Calculated properties

crystal; symmetry; system; theory; remark; result
Ir2CaSiP; I4mm; -; HSE06; -; "elastic tensor component C33 258.3 GPa; elastic tensor component C44 101.9 GPa; polycrystalline Poisson's ratio ν (Hill average) 0.224; longitudinal sound speed in the polycrystalline material 5.644 km/s; aggregate shear-wave velocity VS 3.366 km/s; ΘD (elastic) 439.9 K"
SnGa2Ag4Sr2Si; C2; -; rev-vdW-DF2; -; density of states N(E) averaged over approximately EF ± 0.4 eV 0.407 states/eV per atom
Mg2KRbP2; P4mm; -; PBEsol+D3(BJ); -; E_f -0.70 eV per atom
GaAlPBi; P-4m2; -; PET-OMAD-S (machine-learned potential); -; bulk modulus K 56 GPa
Nb4Ta3Zr; P4/mmm; -; PBEsol; -; "lowest optical-branch frequency at the BZ center (negative for an imaginary mode) 88.19 cm⁻¹; ρph(300 K) in the ab plane 29.75 μΩ cm; phonon-limited resistivity along the c axis at room temperature 31.45 μΩ cm; electron-phonon interaction constant lambda 1.616; electron MFP at room temperature 1.680 nm"
CuAg; Pm-3m; on the lattice of PdCu; HSE12s; -; computed electronic band gap 0.00 eV
GaCoOsHf; F-43m; -; revTPSS; -; mean atomic volume 14.3 Å³/atom
SnZn3CdO6; R3m; -; vdW-DF2; -; E_f -1.53 eV per atom
ordered Ga0.25In0.75As; P-3m1; +3% shear strain between [1-100] and [0001]; r2SCAN; -; "average nearest-neighbor distance ⟨dNN⟩ 2.757 angstrom; minimum first-shell coordination distance d_min of In 2.810 angstrom; largest In–ligand distance in the first coordination shell 2.917 angstrom"
Zn4Cu2Au4ZrHf; C2/m; -; AM05; -; mean atomic volume 15.8 Å³/atom
CsIF6; R-3m; -; r2SCAN; without LO-TO splitting; highest optical phonon frequency at Γ 568 cm⁻¹
IrTi2Si2; Immm; -; LDA; -; E_f -0.88 eV per atom
CePdSb; P63/mmc; -; HSE06; -; computed electronic band gap 0.00 eV
Pd3AgCa8; P422; -; r2SCAN; -; mean atomic volume 28.4 Å³/atom
orthorhombic antimony selenide; Pnma; -3% biaxial strain in the (010) plane, other dimensions held; r²SCAN+D3(BJ); doubtful; E_strain 9.577 meV/atom
Sn8Cu2AuAg; I4/mmm; -; r2SCAN; -; density of states N(E) averaged over approximately EF ± 0.4 eV 0.420 states/eV per atom